First-principles data

With HSE06@PBE, we obtain for the (0 1 0) face of SbPO4 (antimony(III) phosphate) [P21/m] (18.2 Å thick film) (remark: doubtful) an ionization energy of 7.57 eV.
With r2SCAN, we obtain for the LiNbO3-type magnesium metasilicate (11-20) surface (7.3 Å thick film) an ionization energy of 6.92 eV.
Calculations on the (1 1 0) face of NaHS (sodium bisulfide) [P21/m] (8.7 Å thick film) with PBEsol yield an ionization energy of 4.96 eV.
With HSE06@PBE, we obtain for the wurtzite zinc(II) sulfide (10-10) surface (16.4 Å thick film) an ionization energy of 6.80 eV. In experiments on ZnS (phase not stated), the ionisation energy is 7.5 eV (photothreshold).
Calculations on the tetragonal silicon disulfide (1 1 0) surface (9.7 Å thick film) with PBE yield an ionization energy of 6.71 eV.
Calculations on a sheet of Sc2Ge2S5 [P-3m1] (2 layers) with HSE06 yield an ionization energy of 6.22 eV.
Calculations on the (1 0 0) face of GeSe2 (germanium diselenide) [Fdd2] (12.7 Å thick film) with PBE yield an ionization energy of 5.42 eV.
Calculations on a (001) slab of ZnF2 (zinc difluoride) (thickness ≈ 8 Å, Mg substituted for the outermost Zn) with LDA yield an ionization energy of 7.49 eV.
Calculations on the Ca2ClSb (11-20) surface [P3m1] (6.9 Å thick film) with LDA yield an ionization energy of 4.01 eV.
With PBEsol, we obtain for a (11-20) film of TlBiTe2 (about 11 Å thick, with Sb for the outermost Bi) an ionization energy of 4.40 eV.
Calculations on the rock-salt lanthanum arsenide (0 0 1) surface [Fm-3m] (15.3 Å thick film) with r2SCAN yield an ionization energy of 3.83 eV.
With r2SCAN, we obtain for a nanosheet of BN (boron nitride) [Fmm2] (1L) an ionization energy of 6.05 eV.
Calculations on the CoIn2Na3O6 (0 1 0) surface [C2/m] (4.7 Å thick film) with r2SCAN yield an ionization energy of 3.87 eV.
With PBE, we obtain for the orthorhombic lanthanum tantalate (0 1 0) surface (7.3 Å thick film) an ionization energy of 6.25 eV.
With PBE, we obtain for the LiScTe4 (0 0 1) surface [P21/c] (3.5 Å thick film) an ionization energy of 4.71 eV.
Calculations on a nanosheet of orthorhombic silicon phosphide [Cmc21] (2 layers thick) with optB88-vdW yield an ionization energy of 5.77 eV.